Computed values

Task: estimate the r²SCAN result for hexagonal C₃Ga₂Ta₄ (P6₃/mmc, no. 194).
Answer: theoretical density 12.25 g/cm3, energy above the convex hull of competing phases -7 meV/atom, E_coh per atom 7.30 eV atom⁻¹ and D(E_F) 0.11 per eV per atom

Task: estimate the r²SCAN result for the rhombohedral Ga₃Ge₂Ni₃ (11-20) surface (R3m, no. 160) (no spin).
Answer: specific surface energy 1.18 J/m^2